P at a Ni site of the [1-10] Σ9 (221) symmetric tilt grain boundary in NiAl with the CsCl structure, solute at its minimum-energy site, area per solute 0.74 nm² by r2SCAN -> d_min(P-Ni) at the P solute 2.20 angstrom, d_min(P-Al) at the P solute 2.49 angstrom, Bader charge of solute P -1.56 e, phosphorus solute atomic volume from Voronoi analysis 12.6 Å³
the reaction N2H4* + O* → NH2NH* + OH* on Ru(0001) precovered with 11.8 O per nm², 1.02 nm² cell by optB88-vdW//rev-vdW-DF2 (remark: not checked against measurements) -> energy of reaction with all species adsorbed separately -0.26 eV
gas-phase reaction GaH2(OiPr) → GaH2(OH) + propene by PBE0-D3(BJ) (remark: not checked against measurements) -> HTS − H_reactants at 298 K, single step 250.2 kJ mol⁻¹, single-step entropy of activation, ΔS‡, at 298 K and 1 bar 10 J/(mol K)
the gas-phase dissociative ionization e⁻ + CHF2CN → CHF2 + CN⁺ + 2 e⁻, parent molecule: difluoroacetonitrile by B2GP-PLYP-D3(BJ)//ωB97X-D3(BJ) (remark: this method's mean absolute error is over its lab check's limit) -> thermodynamic threshold energy at 0 K 18.91 eV
the transition state in the aqueous cleavage of the Ge-O bond of Ge(GeH3)3-OGeH3 (a cluster model of germanium's native oxide) by water, 3 further explicit waters, in pure water, direct path with no adduct; at this point: Ge-O forms, Ge-O breaks and 4 H transfers by B3LYP-D4/C-PCM -> d(Ge–O) for the bond to the leaving group 2.157 angstrom, magnitude of the imaginary vibrational frequency 850 1/cm, forming Ge–O bond distance 2.263 angstrom, angle between the incoming and leaving groups at the reaction center 172 °
aqueous Si-N bond scission in Si(NH2)3-NHSiH3 (a cluster representing silicon nitride) by HF in the presence of H3O⁺, extra explicit H2O: 3, etchant: 1 mol/L, preassociated, mechanism: associative by ωB97M-V/SMD//B3LYP-D4 (remark: this method missed its lab check) -> ΔG(INT3, adduct) vs. separated reactants at 25 °C -161.7 kJ mol⁻¹, relative Gibbs energy of intermediate 4 (adduct, 25 °C, separated reactants taken as zero) -111.4 kJ mol⁻¹, G(TS5) − G(separated reactants) for H transfer at 25 °C -107.1 kJ mol⁻¹, relative Gibbs energy of intermediate 5 (adduct, 25 °C, separated reactants = 0) -121.4 kJ mol⁻¹, free energy of the sixth transition state (Si-N bond breaking) relative to the isolated reactants at 25 °C -105.8 kJ mol⁻¹, ΔG(separated reactants → product complex) at 25 °C -197.0 kJ mol⁻¹
aqueous [Ga(C2H4N4)(H2O)5]³⁺, octahedral, singlet, ligand bound by 1 ring N, protonated at ring N; ligand, in any protonation state: 3-amino-1,2,4-triazole by ωB97M-V/SMD//B3LYP-D4 with no outer waters -> Wiberg bond order of the Ga–N(ring) bond 0.51, lowest Ga–OH2 Wiberg bond index 0.38, highest Wiberg bond index (WBI) between Ga and a coordinated water molecule 0.40
an O dangling bond (backed by one Si) with added H near the interface of SiO2 on Si(111), 4.2 Å into the amorphous SiO2 from interface 1 by HISS (remark: one site in one model; shallow levels aren't counted; a lower structure may be missing) -> equilibrium charge state for any Fermi level position in the Si gap 0.00 e
amorphous In-Ga-Zn oxide (In:Ga:Zn = 2:1:2), H atom (neighbours Zn at 1.70 Å (which has 4 O); nearest O at 2.32 and 2.50 Å) with the most spin in its sphere at interstitial H (charge 0; as H on metal; nearest metals Zn at 1.7 Å, Zn at 2.8 Å, Ga at 2.9 Å, In at 3.2 Å and In at 3.3 Å) by r2SCAN (remark: a learned potential made the glass; the structure isn't a minimum in HSE06; this form is never the stable one in HSE06) -> isotropic hyperfine coupling a_iso(¹H) 983 MHz, ¹H hyperfine interaction along the principal axis of weakest coupling 982 MHz, principal value of A(¹H) with the second-largest magnitude 983 MHz, principal ¹H hyperfine coupling constant of greatest magnitude 985 MHz
bare Mo(110), reaction Mo(NMe2)4 → Mo(NMe2)3* + NMe2* (Mo(NMe2)4 = tetrakis(dimethylamido)molybdenum) at a full inhibitor layer of (dimethylamino)trimethylsilane (bound by SiMe3(NMe2) → SiC5H14N* + ½ H2; 2.0 per nm²), less one molecule per cell,, 1.54 nm² cell by r2SCAN+rVV10 (remark: not checked against measurements) -> transition-state energy referenced to the reactants at infinite separation -2.97 eV, activation barrier relative to the adsorbed state 0.13 eV, ETS(inhibited) − ETS(uninhibited), each at its best site 1.30 eV, reaction energy with the products still adsorbed, referenced to the separated reactants -3.57 eV
aqueous oxidation of the Si-Si bond of SiH2(OH)-Si(SiH3)(GeH3)2 (a cluster model of SiGe) by peracetic acid, explicit solvation by 3 extra waters, 1 molar etchant, oxidation in more than one elementary step by ωB97M-V/SMD//B3LYP-D4 (remark: this method missed its lab check) -> complexation free energy at 25 °C (reactant complex minus separated reactants) 24.4 kJ mol⁻¹, relative Gibbs energy of TS1 (Si-O bond forming and H transfer, 25 °C, separated reactants taken as zero) 79.2 kJ mol⁻¹, ΔGIM relative to the sum of the isolated reactants (adduct intermediate, T = 25 °C) 69.5 kJ mol⁻¹, G_rel of TS2 (Si–O formation, Si–Si and O–O scission, 25 °C, zero at isolated reactants) 79.4 kJ mol⁻¹, ΔG(separated reactants → product complex) at 25 °C -492.1 kJ mol⁻¹
bare Co(0001) surface, ordered monolayer of the alkyne C10H18 (R-C≡CH → RCC* + ½ H2, R = octyl), 5.44 molecules per square nanometre, with 2 in the computational cell by optB88-vdW on rev-vdW-DF2 geometries (remark: this kind of calculation missed its lab check; such changes were mostly too negative; noisy by about 0.05 eV) -> WF shift vs. uncoated substrate -1.41 eV